DFT results

Compound & Symmetry & Functional & Reuss bulk modulus at 300 K by r2SCAN [GPa] \\
\hline
WGeAs & C2/m & r²SCAN, Reuss's bound at 300 K & 157.5 \\
ZrMnGe & P-62m & r²SCAN, Reuss's bound at 300 K & 115.1 \\
MgTi4N5 & I4/m & r²SCAN, Reuss's bound at 300 K & 258.7 \\
Zr6NiSb2 & P-62m & r²SCAN, Reuss's bound at 300 K & 116.9 \\
Nb5Ge3 & I4/mcm & r²SCAN, Reuss's bound at 300 K & 182.6 \\
HfTaC2 & R-3m & r²SCAN, Reuss's bound at 300 K & 284.2 \\
spinel zinc cobaltite & - & r²SCAN, Reuss's bound at 300 K & 221.8 \\
barium zinc niobate & P-3m1 & r²SCAN, Reuss's bound at 300 K & 140.2 \\
VSe & P63/mmc & r²SCAN, Reuss's bound at 300 K & 80.3 \\
NaCl-type yttrium bismuthide & - & r²SCAN+rVV10, Reuss's bound at 300 K & 58.1 \\
Ca2HfO4 & Pbam & r²SCAN+rVV10, Reuss's bound at 300 K & 132.0 \\
InSiS3 & P-31m & r²SCAN+rVV10, Reuss's bound at 300 K & 23.6 \\